aqueous reaction CH3C(O)OOH + H13FSi9 (SMILES F[Si]12[SiH2][SiH]3[SiH2][SiH]([SiH2][SiH]1[SiH2]3)[SiH2]2) → CH3COOH + H13FOSi9 (SMILES F[Si]12O[SiH2][SiH]3[SiH2][SiH]([SiH2][SiH]1[SiH2]3)[SiH2]2), undissociated solutes at 1 mol L⁻¹ in pure water, no explicit solvent molecules
functional: PBE0-D3(BJ)/SMD//B3LYP-D4
remark: checked against only a few measurements
Gibbs free energy change for the reaction at 25 °C: -483.0 kJ mol⁻¹

conversion of H2O2 and GeH(OH)2(SiH3) to H2O and Ge(OH)3(SiH3) in an aqueous medium, undissociated solutes at 1 mol L⁻¹ in pure water, no explicit solvent molecules
functional: r2SCAN-D4/SMD//B3LYP-D4
remark: checked against only a few measurements
Gibbs free energy change for the reaction at 25 °C: -381.9 kJ mol⁻¹

conversion of CH3C(O)OOH and Si(CH3)(OSiH3)3 to CH3COOH and Si(OCH3)(OSiH3)3 in an aqueous medium, undissociated solutes at 1 mol L⁻¹ in pure water, no explicit solvent molecules
functional: PBE0-D3(BJ)/SMD//B3LYP-D4
remark: checked against only a few measurements
Gibbs free energy change for the reaction at 25 °C: -316.7 kJ mol⁻¹

aqueous reaction HF + H10N6OSi4 (SMILES O[Si]12N[SiH]3N[SiH](N[SiH](N3)N1)N2) → H11FN6OSi4 (SMILES N[SiH]1N[SiH]2N[SiH](N1)N[Si](O)(F)N2), undissociated solutes at 1 mol L⁻¹ in pure water, no explicit solvent molecules
functional: PBE0-D3(BJ)/SMD//B3LYP-D4
remark: checked against only a few measurements; the continuum hydrates HF too weakly
Gibbs free energy change for the reaction at 25 °C: -125.0 kJ mol⁻¹

conversion of H2O and Ga(OH)2(AsH2)(H2O) to AsH3 and Ga(OH)3(H2O) in an aqueous medium, undissociated solutes at 1 mol L⁻¹ in pure water, no explicit solvent molecules
functional: PBE0-D3(BJ)/SMD//B3LYP-D4
remark: checked against only a few measurements
Gibbs free energy change for the reaction at 25 °C: 5.7 kJ mol⁻¹

formation of Zr(OH)3(OOH) and Si(OH)4 from H2O2 and Zr(OH)3(OSi(OH)3) in an aqueous medium, undissociated solutes at 1 mol L⁻¹ in pure water, no explicit solvent molecules
functional: ωB97M-V/SMD//B3LYP-D4
remark: checked against only a few measurements
Gibbs free energy change for the reaction at 25 °C: 10.5 kJ mol⁻¹
ΔE_rxn (electronic): 11.4 kJ mol⁻¹

conversion of H2O2 and SiH(OH)2(GeH3) to H2O and SiH(OH)2(OGeH3) in an aqueous medium, undissociated solutes at 1 mol L⁻¹ in pure water, no explicit solvent molecules
functional: DLPNO-CCSD(T)/CBS//B3LYP-D4 plus ωB97M-V/SMD solvation
remark: checked against only a few measurements
Gibbs free energy change for the reaction at 25 °C: -481.9 kJ mol⁻¹

aqueous reaction CH3C(O)OOH + H8Si4 (SMILES [SiH2]1[SiH2][SiH2][SiH2]1) → CH3COOH + H8OSi4 (SMILES O1[SiH2][SiH2][SiH2][SiH2]1), undissociated solutes at 1 mol L⁻¹ in pure water, no explicit solvent molecules
functional: DLPNO-CCSD(T)/CBS//B3LYP-D4 plus ωB97M-V/SMD solvation
remark: checked against only a few measurements
Gibbs free energy change for the reaction at 25 °C: -527.7 kJ mol⁻¹

formation of SiF2(OH)2 and Si(OH)4 from HF and Si(OH)3(OSiF(OH)2) in an aqueous medium, undissociated solutes at 1 mol L⁻¹ in pure water, no explicit solvent molecules
functional: DLPNO-CCSD(T)/CBS//B3LYP-D4 plus ωB97M-V/SMD solvation
remark: checked against only a few measurements; the continuum hydrates HF too weakly
Gibbs free energy change for the reaction at 25 °C: -26.3 kJ mol⁻¹

conversion of H2O2 and Si(OH)(SiH3)2(SnH3) to H2O and Si(OH)(SiH3)(SnH3)(OSiH3) in an aqueous medium, undissociated solutes at 1 mol L⁻¹ in pure water, no explicit solvent molecules
functional: LC-ωPBE-D3(BJ)/SMD//B3LYP-D4
remark: checked against only a few measurements
Gibbs free energy change for the reaction at 25 °C: -503.5 kJ mol⁻¹

the aqueous reaction SiHF2(SiH3) + H2O → SiHF2(OH) + SiH4, undissociated molecules at 1 mol/L in pure water, no explicit solvent
functional: PBE0-D3(BJ)/SMD//B3LYP-D4
remark: checked against only a few measurements
Gibbs free energy change for the reaction at 25 °C: -116.3 kJ mol⁻¹

conversion of Si(NH2)3(NHSiH3) and H2O2 to SiH3(NH2) and Si(NH2)3(OOH) in an aqueous medium, undissociated solutes at 1 mol L⁻¹ in pure water, no explicit solvent molecules
functional: DLPNO-CCSD(T)/CBS//B3LYP-D4 plus ωB97M-V/SMD solvation
remark: checked against only a few measurements
Gibbs free energy change for the reaction at 25 °C: -24.3 kJ mol⁻¹

aqueous reaction H2O + [Si(OH)3(OIn(OH)3)]⁻ → Si(OH)4 + [In(OH)4]⁻, undissociated solutes at 1 mol L⁻¹ in pure water, no explicit solvent molecules
functional: r2SCAN-D4/SMD//B3LYP-D4
remark: checked against only a few measurements
Gibbs free energy change for the reaction at 25 °C: 22.9 kJ mol⁻¹

conversion of H2O and SiF2(OH)(OSiH3) to SiH3(OH) and SiF2(OH)2 in an aqueous medium, undissociated solutes at 1 mol L⁻¹ in pure water, no explicit solvent molecules
functional: LC-ωPBE-D3(BJ)/SMD//B3LYP-D4
remark: checked against only a few measurements
Gibbs free energy change for the reaction at 25 °C: 3.1 kJ mol⁻¹

conversion of SiHF2(GeH3) and H2O to SiF2(OH)(GeH3) and H2 in an aqueous medium, undissociated solutes at 1 mol L⁻¹ in pure water, no explicit solvent molecules
functional: ωB97M-V/C-PCM//B3LYP-D4
remark: checked against only a few measurements
Gibbs free energy change for the reaction at 25 °C: -102.7 kJ mol⁻¹

conversion of CH3C(O)OOH and SiH3(GeH3) to CH3COOH and SiH2(OH)(GeH3) in an aqueous medium, undissociated solutes at 1 mol L⁻¹ in pure water, no explicit solvent molecules
functional: r2SCAN-D4/SMD//B3LYP-D4
remark: checked against only a few measurements
Gibbs free energy change for the reaction at 25 °C: -397.0 kJ mol⁻¹

conversion of Cl2 and GeH2(SiH3)2 to SiH3Cl and GeH2Cl(SiH3) in an aqueous medium, undissociated solutes at 1 mol L⁻¹ in pure water, no explicit solvent molecules
functional: PBE0-D3(BJ)/SMD//B3LYP-D4
remark: checked against only a few measurements
Gibbs free energy change for the reaction at 25 °C: -316.2 kJ mol⁻¹

conversion of SiHF2(GeH3) and H2O to SiHF2(OH) and GeH4 in an aqueous medium, undissociated solutes at 1 mol L⁻¹ in pure water, no explicit solvent molecules
functional: ωB97M-V/C-PCM//B3LYP-D4
remark: checked against only a few measurements
Gibbs free energy change for the reaction at 25 °C: -123.8 kJ mol⁻¹

conversion of HF and GeH2(OH)(SiH3) to H2 and GeHF(OH)(SiH3) in an aqueous medium, undissociated solutes at 1 mol L⁻¹ in pure water, no explicit solvent molecules
functional: ωB97M-V/C-PCM//B3LYP-D4
remark: checked against only a few measurements
Gibbs free energy change for the reaction at 25 °C: -53.5 kJ mol⁻¹

conversion of H2O2 and SiH(OH)2(GeH3) to H2O and Si(OH)3(GeH3) in an aqueous medium, undissociated solutes at 1 mol L⁻¹ in pure water, no explicit solvent molecules
functional: r2SCAN-D4/SMD//B3LYP-D4
remark: checked against only a few measurements
Gibbs free energy change for the reaction at 25 °C: -445.9 kJ mol⁻¹

[In(OH)3(NH2)]⁻ + H2O2 → [In(OH)3(OOH)]⁻ + NH3 (in water), undissociated solutes at 1 mol L⁻¹ in pure water, no explicit solvent molecules
functional: ωB97M-V/SMD//B3LYP-D4
remark: checked against only a few measurements
Gibbs free energy change for the reaction at 25 °C: -44.3 kJ mol⁻¹
ΔE_rxn (electronic): -45.7 kJ mol⁻¹

the aqueous reaction H2O + SiH(GeH3)3 → SiH(OH)(GeH3)2 + GeH4, undissociated molecules at 1 mol/L in pure water, no explicit solvent
functional: LC-ωPBE-D3(BJ)/SMD//B3LYP-D4
remark: checked against only a few measurements
Gibbs free energy change for the reaction at 25 °C: -39.9 kJ mol⁻¹

the aqueous reaction HF + H6O10Si6 (SMILES O[Si]12O[SiH]3O[SiH]4O[SiH](O3)O[SiH](O[SiH](O4)O1)O2) → H7FO10Si6 (SMILES O[SiH]1O[SiH]2O[SiH](O1)O[SiH]1O[SiH](O2)O[Si](O)(F)O1), undissociated molecules at 1 mol/L in pure water, no explicit solvent
functional: ωB97M-V/SMD//B3LYP-D4
remark: checked against only a few measurements; the continuum hydrates HF too weakly
Gibbs free energy change for the reaction at 25 °C: -13.9 kJ mol⁻¹
ΔE_rxn (electronic): -51.8 kJ mol⁻¹

the aqueous reaction NH3 + Si(OH)3(N(SiH3)2) → Si(OH)3(NH2) + SiH3(NHSiH3), undissociated molecules at 1 mol/L in pure water, no explicit solvent
functional: r2SCAN-D4/SMD//B3LYP-D4
remark: checked against only a few measurements
Gibbs free energy change for the reaction at 25 °C: 4.2 kJ mol⁻¹

conversion of HF and Si(OH)(OSiH3)3 to SiH3(OH) and SiF(OH)(OSiH3)2 in an aqueous medium, undissociated solutes at 1 mol L⁻¹ in pure water, no explicit solvent molecules
functional: ωB97M-V/SMD//B3LYP-D4
remark: checked against only a few measurements; the continuum hydrates HF too weakly
Gibbs free energy change for the reaction at 25 °C: -27.0 kJ mol⁻¹
ΔE_rxn (electronic): -20.9 kJ mol⁻¹

conversion of HF and GeF(SiH3)3 to GeF2(SiH3)2 and SiH4 in an aqueous medium, undissociated solutes at 1 mol L⁻¹ in pure water, no explicit solvent molecules
functional: ωB97M-V/C-PCM//B3LYP-D4
remark: checked against only a few measurements
Gibbs free energy change for the reaction at 25 °C: -52.2 kJ mol⁻¹

the aqueous reaction NH3 + Ge(OH)2(GeH3)2 → GeH4 + Ge(OH)2(NH2)(GeH3), undissociated molecules at 1 mol/L in pure water, no explicit solvent
functional: r2SCAN-D4/SMD//B3LYP-D4
remark: checked against only a few measurements
Gibbs free energy change for the reaction at 25 °C: 7.5 kJ mol⁻¹

the aqueous reaction HCl + Si(OH)2(OSiH3)2 → SiH3(OH) + SiCl(OH)2(OSiH3), undissociated molecules at 1 mol/L in pure water, no explicit solvent
functional: ωB97M-V/C-PCM//B3LYP-D4
remark: checked against only a few measurements
Gibbs free energy change for the reaction at 25 °C: 24.0 kJ mol⁻¹

the aqueous reaction Si(NH2)(NHSiH3)3 + H2O → NH3 + Si(OH)(NHSiH3)3, undissociated molecules at 1 mol/L in pure water, no explicit solvent
functional: DLPNO-CCSD(T)/CBS//B3LYP-D4 plus ωB97M-V/SMD solvation
remark: checked against only a few measurements
Gibbs free energy change for the reaction at 25 °C: -50.1 kJ mol⁻¹

conversion of HF and SiF(OH)2(OSiH3) to SiH3(OH) and SiF2(OH)2 in an aqueous medium, undissociated solutes at 1 mol L⁻¹ in pure water, no explicit solvent molecules
functional: ωB97M-V/C-PCM//B3LYP-D4
remark: checked against only a few measurements
Gibbs free energy change for the reaction at 25 °C: -21.9 kJ mol⁻¹

aqueous reaction HF + C3H12O2Si3 (SMILES O[Si]1(O)C[SiH2]C[SiH2]C1) → SiF(OH)2(CH2SiH2CH2SiH2CH3), undissociated solutes at 1 mol L⁻¹ in pure water, no explicit solvent molecules
functional: ωB97M-V/C-PCM//B3LYP-D4
remark: checked against only a few measurements
Gibbs free energy change for the reaction at 25 °C: -107.3 kJ mol⁻¹

the aqueous reaction H3PO4 + SiH2(OH)(OSiH3) → P(O)(OH)2(OSiH2OH) + SiH3(OH), undissociated molecules at 1 mol/L in pure water, no explicit solvent
functional: LC-ωPBE-D3(BJ)/SMD//B3LYP-D4
remark: checked against only a few measurements
Gibbs free energy change for the reaction at 25 °C: 9.8 kJ mol⁻¹